Simulation summary

wurtzite zinc telluride
functional: r2SCAN
unit-cell edge length a: 4.313 Å
cell parameter along the c axis: 7.099 Å
experiment: a = 4.31, c = 7.09 Å (wurtzite, 298 K)

TiAg2Ga in P4/mmm
functional: r2SCAN
unit-cell edge length a: 2.950 Å
cell parameter along the c axis: 7.783 Å
calculated density: 8.170 g cm⁻³
mean nearest-neighbour (NN) spacing: 2.834 Å
average distance from Ag to its 12 nearest neighbors: 2.885 Å